Calculated properties

## La₂Te (lanthanum telluride) (I4/mmm), (110) surface plane
r2SCAN+rVV10 results
surface energy σ: 0.95 J/m2

## (111) Ge₃LiTe₄ surface (Cmmm)
r2SCAN+rVV10 results
surface energy σ: 0.40 J/m2

## PaZr2 (P-6m2), (0001) surface
r2SCAN+rVV10 results
surface energy σ: 1.97 J/m2

## HgO (I4/mmm), (101) surface
DFT (r2SCAN) results
remark: perhaps lowered by a distortion
surface energy σ: 0.18 J/m2

## HfZrZn2 (Fm-3m), (111) surface
DFT (r2SCAN) results
surface energy σ: 2.02 J/m2

## (110) AsHgNaO₄ surface (Cmcm)
DFT (r2SCAN) results
surface energy σ: 0.44 J/m2

## Zr₅Sn₃P (zirconium tin phosphide) (P6₃/mcm), (0001) surface plane
DFT (r2SCAN) results
surface energy σ: 1.64 J/m2

## (110) lithium metaplumbate surface (C2/c)
DFT (r2SCAN) results
surface energy σ: 0.78 J/m2

## (20-1) AgCuIn₂Se₂Te₂ surface (C2)
r2SCAN+rVV10 results
surface energy σ: 0.43 J/m2

## (20-1) As₄S₃Y₈ surface (C2/m)
DFT (PBEsol) results
surface energy σ: 0.77 J/m2

## K₂ZnSnSe₄ (potassium zinc tin selenide) (I-42m), (301) surface plane
DFT (r2SCAN) results
remark: may be polar
surface energy σ: 0.35 J/m2

## (11-2) IO₅Pr surface (C2/c)
DFT (r2SCAN) results
surface energy σ: 0.61 J/m2

## (211) antiperovskite InNTm₃ surface
DFT (r2SCAN) results
surface energy σ: 1.54 J/m2

## (10-2) C₆H₈N₄S surface (P2₁/c)
r2SCAN+rVV10 results
surface energy σ: 0.14 J/m2

## (30-1) Ag₂Ga₂STe₃ surface (C2)
r2SCAN+rVV10 results
surface energy σ: 0.46 J/m2

## BaBeSiO4 (P63), (10-10) surface
DFT (r2SCAN) results
surface energy σ: 0.97 J/m2

## Li-Mg-Pd compound LiMgPd₂ (Fm-3m), (111) surface plane
DFT (r2SCAN) results
surface energy σ: 1.38 J/m2

## BaSnF6 (R-3), (10-10) surface
DFT (r2SCAN) results
surface energy σ: 0.37 J/m2

## Rh₃Te₂ (rhodium telluride) (Cmcm), (100) surface plane
DFT (r2SCAN) results
surface energy σ: 0.79 J/m2

## Zr₄WMo₇O₃₂ (zirconium tungsten molybdenum oxide) (P1), (011) surface plane
DFT (r2SCAN) results
surface energy σ: 0.58 J/m2

## InTe5 (Cm), (112) surface
r2SCAN+rVV10 results
surface energy σ: 0.26 J/m2

## Tb2Ni2Al (Immm), (001) surface, no spin
DFT (r2SCAN) results
surface energy σ: 1.24 J/m2

## HfZrN (Pmn21), (120) surface
DFT (r2SCAN) results
surface energy σ: 2.49 J/m2

## Mo8BrF47 (I4mm), (100) surface
r2SCAN+rVV10 results
surface energy σ: 0.05 J/m2

## (211) cubic strontium zirconium trioxide surface (Pm-3m)
DFT (r2SCAN) results
surface energy σ: 1.40 J/m2

## CsBS2 (Immm), (114) surface
DFT (r2SCAN) results
remark: perhaps lowered by a distortion
surface energy σ: 0.07 J/m2

## (10-17) Cl₄INa₅ surface (R-3m)
DFT (r2SCAN) results
surface energy σ: 0.18 J/m2

## (31-2) Ge₃NaSbTe₅ surface (Cm)
r2SCAN+rVV10 results
surface energy σ: 0.37 J/m2

## Tl₂HgSnTe₄ (thallium mercury tin telluride) (I-42m), (100) surface plane
r2SCAN+rVV10 results
surface energy σ: 0.32 J/m2

## ScWSi (scandium tungsten silicide) (P-62m), (10-10) surface plane
DFT-LDA results
surface energy σ: 2.34 J/m2

## TlMgCl3 (Pnma), (120) surface
r2SCAN+rVV10 results
surface energy σ: 0.40 J/m2

## Hf-Cu compound Hf₃Cu₄ (I4/mmm), (110) surface plane
DFT (r2SCAN) results
surface energy σ: 1.83 J/m2